[r²SCAN] Fe5Si3 (space group I41/amd): D_calc = 7.27 g/cm^3, formation energy ΔE_cp relative to the most competing phases = 46 meV per atom, E_coh = 4.87 eV atom⁻¹, total DOS at the Fermi energy = 0.39 per eV per atom; vs experiment: Fe5Si3 (hexagonal, P63/mcm): density = 6.55 g/cm³